Computed values

crystal, symmetry, system, method, result
Ta3Ru4Al, Cmmm, -, AM05, DOS within ~0.2 eV of EF 0.790 states/eV per atom
Rh3Al, Pm-3m, -, HSEsol+SOC, DOS within ~0.2 eV of EF 0.540 states/eV per atom; mean carrier speed at the Fermi energy 4.850 10⁵ m/s
Ta2ZrSi2C5, P3m1, -, r2SCAN meta-GGA, DOS within ~0.2 eV of EF 0.299 states/eV per atom
TiWRuC, P-6m2, -, SCAN, DOS within ~0.2 eV of EF 0.461 states/eV per atom
TaNbCu3Al3, P4mm, +3% biaxial strain parallel to (001), WC, DOS within ~0.2 eV of EF 0.555 states/eV per atom
NbWPt2, Pmmm, -, DFT (PBEsol), DOS within ~0.2 eV of EF 0.757 states/eV per atom; mean carrier speed at the Fermi energy 4.050 10⁵ m/s; Voigt–Reuss–Hill shear modulus 144.7 GPa; E_VRH 372.1 GPa; Drude plasma energy ħω_p averaged over directions 6.111 eV; mean ρ0 × λ over crystal directions 7.841 10⁻¹⁶ Ω m²
Y2Pt2Zn, Immm, -, OFR2, DOS within ~0.2 eV of EF 0.666 states/eV per atom
Ta5W, P-3m1, P = 4 GPa, DFT (PBEsol), DOS within ~0.2 eV of EF 1.090 states/eV per atom